Simulation summary

| Formula | Space group | System | Method | Result |
|---|---|---|---|---|
| Zn<sub>3</sub>Se<sub>2</sub>Te | I-4m2, no. 119 | - | GGA-PBEsol | orientationally averaged effective hole mass (harmonic average) 0.199 m_e; Voigt–Reuss–Hill shear modulus 26.83 GPa; E<sub>VRH</sub> 69.96 GPa; stiffness matrix element C11 102.7 GPa; stiffness matrix element C12 28.41 GPa |
| Sc<sub>2</sub>Ru<sub>3</sub>Co | R-3m, no. 166 | neutral Sc antisite on the Ru site, supercell size: 24 atoms | r²SCAN | average outward breathing displacement of the defect's nearest neighbours 0.030 angstrom; maximum host-atom displacement Δr<sub>max</sub> 0.096 angstrom |
| MgSc<sub>4</sub>C<sub>2</sub>S | P-6m2, no. 187 | - | HSE12 | density of states N(E) averaged over approximately E<sub>F</sub> ± 0.4 eV 0.314 states/eV per atom |
| BaAu<sub>2</sub>SnSe<sub>4</sub> | I222, no. 23 | - | PET-OMat-S (machine-learned potential) | formation energy from the elements -0.7 eV atom⁻¹ |